Simulation summary

r2SCAN predicts that an O atom (bonded to 2 In and 2 Ga; 2.79 Å from the defect) at an O vacancy with one H 3.2 Å away (charge -1; as H on metal; the missing O was bonded to 1 In and 2 Ga; the metals nearest to the vacant site are In at 1.7 Å, Ga at 1.7 Å, Ga at 2.2 Å, Ga at 2.6 Å and Ga at 3.5 Å) in amorphous In-Ga oxide (In:Ga = 1:1) (remark: such values missed their lab check; a learned potential made the glass; metals trap two of the electrons, and in HSE06 such forms are almost never as stable as charge +1; includes a lasting rearrangement of the glass) has a ¹⁷O quadrupole coupling constant (C_Q) of -2.72 MHz and an EFG asymmetry parameter η of 0.23.
r2SCAN gives an O atom (bonded to 1 In, 1 Ga and 1 Zn; 2.86 Å from the defect) at an O vacancy holding two H (charge 0; as two H on metals; the missing O was bonded to 1 In and 2 Zn; nearest metals Zn at 2.0 Å, In at 2.0 Å, Zn at 2.3 Å, In at 3.2 Å and Ga at 3.5 Å) in amorphous In-Ga-Zn-O (In:Ga:Zn = 3:1:2) (remark: such values missed their lab check; a learned potential made the glass) a ¹⁷O quadrupole coupling constant (C_Q) of 3.66 MHz and an EFG asymmetry parameter η of 0.77.
LAK on r2SCAN geometries gives an O atom (bonded to 1 In and 2 Ga; to 1 In and 3 Ga without the defect; 3.33 Å from the defect) at an O vacancy holding one H (charge -1; as H on metal; the missing O was bonded to 2 In and 1 Ga; nearest metals In at 1.6 Å, Ga at 1.8 Å, In at 2.5 Å, Ga at 3.1 Å and Ga at 3.3 Å) in indium gallium oxide (amorphous, 1 In per 2 Ga) (remark: such values missed their lab check; a learned potential made the glass; metals trap two of the electrons, and in HSE06 such forms are almost never as stable as charge +1) a ¹⁷O quadrupole coupling constant (C_Q) of 3.23 MHz.
r2SCAN predicts that an O atom (neighbours Zn at 1.87 Å (which has 3 O), Zn at 1.94 Å (4 O), Zn at 1.94 Å (5 O); 3.26 Å from the defect) at an O vacancy holding one H (charge -1; as H on metal; the missing O was bonded to 2 In and 2 Zn; nearest metals Zn at 1.7 Å, Zn at 2.0 Å, In at 2.1 Å, In at 2.1 Å and In at 3.1 Å) in amorphous In-Ga-Zn-O (In:Ga:Zn = 1:1:2) (remark: such values missed their lab check; a learned potential made the glass; it may ionize in a larger cell; metals trap two of the electrons, and in HSE06 such forms are almost never as stable as charge +1) has a ¹⁷O quadrupole coupling constant (C_Q) of 4.07 MHz and an EFG asymmetry parameter η of 0.28.
HSE06 on r2SCAN geometries predicts that an O atom (bonded to 4 Zn; 3.37 Å from the defect) at interstitial H (charge +1; as a hydroxyl; nearest metals Ga at 2.4 Å, Zn at 2.6 Å, Zn at 2.6 Å, Ga at 2.8 Å and Zn at 3.1 Å) in amorphous In-Ga-Zn-O (In:Ga:Zn = 1:3:6) (remark: such values missed their lab check; a learned potential made the glass) has a ¹⁷O quadrupole coupling constant (C_Q) of 2.28 MHz.
LAK on r2SCAN geometries predicts that an O atom (bonded to 1 Ga and 2 Zn; 3.02 Å from the defect) at an O vacancy holding one H (charge -1; as H on metal; the missing O was bonded to 4 Zn; nearest metals Zn at 1.6 Å, Zn at 1.7 Å, Zn at 1.7 Å, Zn at 2.2 Å and Zn at 3.5 Å) in gallium zinc oxide (amorphous, 1 Ga per 5 Zn) (remark: such values missed their lab check; a learned potential made the glass; metals trap two of the electrons, and in HSE06 such forms are almost never as stable as charge +1; the sign means little, as η is near 1) has a ¹⁷O quadrupole coupling constant (C_Q) of -3.19 MHz.
r2SCAN gives an O atom (bonded to 1 In and 2 Ga at 1.84 to 2.10 Å) in amorphous In-Ga-Zn-O (In:Ga:Zn = 3:1:1) (defect-free, quenched sample 5) (remark: such values missed their lab check; a learned potential made the glass) a ¹⁷O quadrupole coupling constant (C_Q) of 5.61 MHz and an EFG asymmetry parameter η of 0.38.
LAK on r2SCAN geometries predicts that an O atom (bonded to 3 In; 3.49 Å from the defect) at an O vacancy holding one H (charge +1; as H on metal; the missing O was bonded to 3 In and 1 Zn; nearest metals Zn at 1.8 Å, In at 2.2 Å, In at 2.3 Å, In at 2.8 Å and In at 2.9 Å) in amorphous In-Zn oxide (In:Zn = 1:1) (remark: such values missed their lab check; a learned potential made the glass) has a ¹⁷O quadrupole coupling constant (C_Q) of 5.26 MHz.
HSE06 on r2SCAN geometries gives an O atom (bonded to 1 In, 1 Ga and 1 Zn; 3.64 Å from the defect) at interstitial H (charge +1; as a hydroxyl; nearest metals Ga at 2.4 Å, Ga at 2.4 Å, Zn at 2.4 Å, Ga at 2.8 Å and Zn at 3.1 Å) in amorphous In-Ga-Zn-O (In:Ga:Zn = 1:4:1) (remark: such values missed their lab check; a learned potential made the glass; the sign means little, as η is near 1) a ¹⁷O quadrupole coupling constant (C_Q) of 5.66 MHz.
r2SCAN predicts that an O atom (bonded to 2 In and 2 Ga; 3.50 Å from the defect) at interstitial H (charge -1; as a hydroxyl; nearest metals Ga at 2.5 Å, In at 2.7 Å, In at 2.8 Å, In at 3.0 Å and In at 3.1 Å) in indium gallium oxide (amorphous, 2 In per 1 Ga) (remark: such values missed their lab check; a learned potential made the glass; it may ionize in a larger cell; metals trap two of the electrons, and in HSE06 such forms are almost never as stable as charge +1; includes a lasting rearrangement of the glass) has a ¹⁷O quadrupole coupling constant (C_Q) of -2.24 MHz and an EFG asymmetry parameter η of 0.81.
r2SCAN predicts that an O atom (bonded to 3 Ga; 3.49 Å from the defect) at an O vacancy (charge 0; the missing O was bonded to 3 Ga; nearest metals Ga at 1.5 Å, Ga at 1.6 Å, Ga at 2.1 Å, Ga at 3.3 Å and Ga at 3.4 Å) in amorphous In-Ga oxide (In:Ga = 1:5) (remark: such values missed their lab check; a learned potential made the glass) has a ¹⁷O quadrupole coupling constant (C_Q) of 4.83 MHz and an EFG asymmetry parameter η of 0.18.
HSE06 on r2SCAN geometries predicts that an O atom (bonded to 1 In and 3 Zn; 3.25 Å from the defect) at interstitial H (charge +1; as a hydroxyl; nearest metals Zn at 2.3 Å, Zn at 2.4 Å, Zn at 2.6 Å, Zn at 2.6 Å and Zn at 2.6 Å) in indium zinc oxide (amorphous, 1 In per 2 Zn) (remark: such values missed their lab check; a learned potential made the glass; the sign means little, as η is near 1) has a ¹⁷O quadrupole coupling constant (C_Q) of 1.45 MHz.
r2SCAN predicts that an O atom (bonded to 4 In; to 3 In without the defect; 3.16 Å from the defect) at an O vacancy with one H 2.9 Å away (charge -1; as H on metal; the missing O was bonded to 2 Ga and 1 Zn; the metals nearest to the vacant site are In at 2.1 Å, In at 2.1 Å, Zn at 2.2 Å, Zn at 3.3 Å and Ga at 3.4 Å) in amorphous In-Ga-Zn oxide (In:Ga:Zn = 2:1:2) (remark: such values missed their lab check; a learned potential made the glass; it may ionize in a larger cell; metals trap two of the electrons, and in HSE06 such forms are almost never as stable as charge +1; includes a lasting rearrangement of the glass) has a ¹⁷O quadrupole coupling constant (C_Q) of 3.00 MHz and an EFG asymmetry parameter η of 0.32.
r2SCAN gives an O atom (bonded to 3 Ga and 1 Zn; 3.01 Å from the defect) at interstitial H (charge +1; as a hydroxyl; nearest metals Ga at 2.4 Å, Zn at 2.7 Å, Ga at 2.8 Å, Zn at 2.8 Å and Ga at 3.4 Å) in amorphous Ga-Zn oxide (Ga:Zn = 1:1) (remark: such values missed their lab check; a learned potential made the glass) a ¹⁷O quadrupole coupling constant (C_Q) of -3.69 MHz and an EFG asymmetry parameter η of 0.66.
HSE06 on r2SCAN geometries predicts that an O atom (of a hydroxyl; neighbours Ga at 1.99 Å (which has 5 O), Zn at 2.25 Å (4 O), In at 2.28 Å (6 O); H at 1.003 Å; 1.0 Å from the defect) at interstitial H (charge +1; as a hydroxyl; nearest metals Zn at 2.3 Å, In at 2.4 Å, Ga at 2.6 Å, In at 2.6 Å and Ga at 2.8 Å) in amorphous In-Ga-Zn-O (In:Ga:Zn = 1:2:1) (remark: such values missed their lab check; a learned potential made the glass) has a ¹⁷O quadrupole coupling constant (C_Q) of -4.55 MHz and an EFG asymmetry parameter η of 0.70.
r2SCAN gives an O atom (bonded to 3 Ga; 3.20 Å from the defect) at interstitial H (charge +1; as a hydroxyl; nearest metals Ga at 2.5 Å, Ga at 2.6 Å, Ga at 2.6 Å, Ga at 2.7 Å and Ga at 3.3 Å) in gallium zinc oxide (amorphous, 5 Ga per 1 Zn) (remark: such values missed their lab check; a learned potential made the glass; includes a lasting rearrangement of the glass) a ¹⁷O quadrupole coupling constant (C_Q) of 6.24 MHz and an EFG asymmetry parameter η of 0.11.